Computed values

monoclinic InSe (space group C2/m)
functional: r2SCAN+rVV10 and r2SCAN
vibrational frequency with the highest IR intensity: 151 1/cm
intensity of the strongest IR band: 179 km/mol
infrared intensity sum: 444 km/mol
ω_LO,max: 203 1/cm

antifluorite Na2S (space group Fm-3m)
functional: r²SCAN
vibrational frequency with the highest IR intensity: 213 1/cm
intensity of the strongest IR band: 554 km/mol
infrared intensity sum: 554 km/mol
ω_LO,max: 296 1/cm

Na3La2B3O9 (space group Amm2, no. 38)
functional: r²SCAN
vibrational frequency with the highest IR intensity: 1245 1/cm
intensity of the strongest IR band: 2872 km/mol
infrared intensity sum: 11827 km/mol
ω_LO,max: 1381 1/cm

Be3SrO4 (space group P-62c, no. 190)
functional: r²SCAN
vibrational frequency with the highest IR intensity: 1004 1/cm
intensity of the strongest IR band: 1316 km/mol
infrared intensity sum: 5833 km/mol
ω_LO,max: 1109 1/cm

tetragonal praseodymium vanadate (space group I41/amd, no. 141)
functional: r²SCAN
vibrational frequency with the highest IR intensity: 785 1/cm
intensity of the strongest IR band: 2777 km/mol
infrared intensity sum: 5755 km/mol
ω_LO,max: 951 1/cm

Ir2Ba3H12 (space group P-3m1, no. 164)
functional: r²SCAN
vibrational frequency with the highest IR intensity: 1640 1/cm
intensity of the strongest IR band: 8665 km/mol
infrared intensity sum: 14245 km/mol
ω_LO,max: 2049 1/cm

MnCuLaSe3 (space group P21/m, no. 11)
functional: r2SCAN and HSE06
vibrational frequency with the highest IR intensity: 138 1/cm
intensity of the strongest IR band: 435 km/mol
infrared intensity sum: 1620 km/mol
ω_LO,max: 213 1/cm

monoclinic tin difluoride
functional: r²SCAN
vibrational frequency with the highest IR intensity: 407 1/cm
intensity of the strongest IR band: 191 km/mol
infrared intensity sum: 1296 km/mol
ω_LO,max: 509 1/cm

ScBiSr2O6 (space group P21/c, no. 14)
functional: r²SCAN
vibrational frequency with the highest IR intensity: 550 1/cm
intensity of the strongest IR band: 1081 km/mol
infrared intensity sum: 9245 km/mol
ω_LO,max: 677 1/cm

SnNb2O6 (tin niobate) (space group R3m, no. 160)
functional: r²SCAN
vibrational frequency with the highest IR intensity: 648 1/cm
intensity of the strongest IR band: 2868 km/mol
infrared intensity sum: 17651 km/mol
ω_LO,max: 936 1/cm

InLa2SbO7 (space group Imma, no. 74)
functional: r²SCAN
vibrational frequency with the highest IR intensity: 355 1/cm
intensity of the strongest IR band: 1459 km/mol
infrared intensity sum: 8914 km/mol
ω_LO,max: 688 1/cm

GaAgCa2F8 (space group Cmmm, no. 65)
functional: r²SCAN
vibrational frequency with the highest IR intensity: 318 1/cm
intensity of the strongest IR band: 585 km/mol
infrared intensity sum: 3026 km/mol
ω_LO,max: 573 1/cm

BaSrS2O8 (space group P-3m1, no. 164)
functional: r²SCAN
vibrational frequency with the highest IR intensity: 1095 1/cm
intensity of the strongest IR band: 4280 km/mol
infrared intensity sum: 6955 km/mol
ω_LO,max: 1198 1/cm

Sr2Ge (space group Fm-3m)
functional: r²SCAN
vibrational frequency with the highest IR intensity: 124 1/cm
intensity of the strongest IR band: 678 km/mol
infrared intensity sum: 678 km/mol
ω_LO,max: 162 1/cm

Sn2Ba3P4 (space group P21/c, no. 14)
functional: r2SCAN+rVV10 and r2SCAN
vibrational frequency with the highest IR intensity: 167 1/cm
intensity of the strongest IR band: 634 km/mol
infrared intensity sum: 4645 km/mol
ω_LO,max: 336 1/cm

Cu2ZnSiSe2S2 (space group C2)
functional: r²SCAN
vibrational frequency with the highest IR intensity: 479 1/cm
intensity of the strongest IR band: 514 km/mol
infrared intensity sum: 1937 km/mol
ω_LO,max: 502 1/cm

DySeO3Cl (space group Pnma, no. 62)
functional: r²SCAN
vibrational frequency with the highest IR intensity: 653 1/cm
intensity of the strongest IR band: 1018 km/mol
infrared intensity sum: 3527 km/mol
ω_LO,max: 909 1/cm

AlInMgTe4 (space group I-4, no. 82)
functional: r2SCAN+rVV10 and r2SCAN
vibrational frequency with the highest IR intensity: 239 1/cm
intensity of the strongest IR band: 519 km/mol
infrared intensity sum: 1643 km/mol
ω_LO,max: 341 1/cm

V3BaO8 (space group P21/m, no. 11)
functional: PBEsol+U
vibrational frequency with the highest IR intensity: 750 1/cm
intensity of the strongest IR band: 3712 km/mol
infrared intensity sum: 14006 km/mol
ω_LO,max: 1038 1/cm

ZnMg3O4 (space group Pmmm, no. 47)
functional: r²SCAN
vibrational frequency with the highest IR intensity: 382 1/cm
intensity of the strongest IR band: 1276 km/mol
infrared intensity sum: 4885 km/mol
ω_LO,max: 687 1/cm

TaTiCa2O6 (space group C2/m, no. 12)
functional: r2SCAN+U and HSE06
vibrational frequency with the highest IR intensity: 190 1/cm
intensity of the strongest IR band: 2768 km/mol
infrared intensity sum: 12505 km/mol
ω_LO,max: 782 1/cm

BiLaO3 (space group Pnma, no. 62)
functional: r²SCAN
vibrational frequency with the highest IR intensity: 393 1/cm
intensity of the strongest IR band: 754 km/mol
infrared intensity sum: 4810 km/mol
ω_LO,max: 607 1/cm

Ta2NiMg2O8 (space group C2/c, no. 15)
functional: r2SCAN+U and HSE06
vibrational frequency with the highest IR intensity: 480 1/cm
intensity of the strongest IR band: 1435 km/mol
infrared intensity sum: 11461 km/mol
ω_LO,max: 861 1/cm

KNa2P3O9 (space group P-1)
functional: r²SCAN
vibrational frequency with the highest IR intensity: 1297 1/cm
intensity of the strongest IR band: 1134 km/mol
infrared intensity sum: 6915 km/mol
ω_LO,max: 1352 1/cm